First-principles data

Compound & Case & Method & Remark & Maximum cross section σ$_{max}$ of the sole O K-edge absorption peak [Mb] \\
\hline
a-InGaZnO$_{4}$ (low density, 5.24 g/cc) & O atom (neighbours Ga at 1.83 Å (which has 4 O), Ga at 1.89 Å (4 O), Zn at 1.94 Å (4 O)), defect-free, quenched sample 4, 1 eV broadening, energy scale calibrated to ZnO's measured peak & r²SCAN with a full core hole & not checked against measurements; a learned potential made the glass & 1.12 \\